compound, system, functional, remark, result
(2×2) phase of fcc-site O on Pt(111) at 1/4 ML coverage, "Ru atom (in C8H10O2Ru; bonded to 6 C, and to O of the surface) of the adsorbed product of the step Ru(dmbd)(CO)3 → Ru(dmbd)(CO)2* + CO* (dmbd = 2,3-dimethylbutadiene), coverage 0.94 per nm²", PBEsol ΔSCF on r2SCAN+rVV10 geometries, "its lab check passed, but had no case like this; the program warned about the relaxation's electronic state; its calibration, in a metal, may not carry over; the product may have lower forms; less sure for a transition metal in a compound", "binding energy of the Ru 3d5/2 photoemission line (zero at the Fermi level, calibrated using one measured line) 280.44 eV"
"O-precovered Ru(0001) (0.25 ML, hcp sites, 2×2)", "surface Ru atom (bonded to O and 9 Ru, and to O of the adsorbate; 1.1 Å below the adsorbate-free surface's top heavy atom) beside intact adsorbed Si(nPr)(OMe)3, coverage 0.57 per nm²", PBEsol ΔSCF on r2SCAN+rVV10 geometries, "its lab check passed, but had no case like this", "binding energy of the Ru 3d5/2 photoemission line (zero at the Fermi level, calibrated using one measured line) 280.17 eV; ruthenium 3d5/2 core-electron binding energy shift (ΔCEBE) from the same level in the substrate 0.18 eV"
clean RuAl(110), "surface Ru atom (bonded to 6 Al and 4 Ru, and to C of the adsorbate; 0.1 Å above the adsorbate-free surface's top heavy atom) beside intact adsorbed NiCp2, coverage 1.00 per nm²", RPBE ΔSCF on r2SCAN+rVV10 geometries, "its lab check passed, but had no case like this; partly dissociated, with a bond stretched by over 18%; its calibration, in a metal, may not carry over", "binding energy of the Ru 3d5/2 photoemission line (zero at the Fermi level, calibrated using one measured line) 278.80 eV"
clean Co(0001), "Ru atom (bonded to 6 C, and to 4 Co of the surface) of intact adsorbed RuCp2, coverage 1.19 per nm²", r2SCAN ΔSCF on r2SCAN+rVV10 geometries, "its lab check passed, but had no case like this; partly dissociated, with a bond stretched by over 18%; its calibration, in a metal, may not carry over; at best metastable, as a reacted form is lower; about the mean of a spin-split line; less sure for a transition metal in a compound", "binding energy of the Ru 3d5/2 photoemission line (zero at the Fermi level, calibrated using one measured line) 279.66 eV"
(100)-oriented Si₀.₅Ge₀.₅ in the 2×1 dimer reconstruction with one chemisorbed Cl at every dimer atom, "Ru atom (in O3Ru; bonded to 3 O, and to Ge of the surface) of reacted RuO4 (split into O2Ru (on Ge and Si), O (on Ge and Si) and O (on Si)), coverage 0.82 per nm²", HSE06 ΔSCF on r2SCAN+rVV10 geometries, "its lab check passed, but had no case like this; one random arrangement of the alloy; its calibration, in a metal, may not carry over; other products may be lower; less sure, as electrons probably drifted into a level that the hole pulls down; less sure for a transition metal in a compound", "Ru 3d5/2 core-level binding energy (CLBE, from the surface's pre-adsorption vacuum level, aligned to one measured peak) 287.63 eV"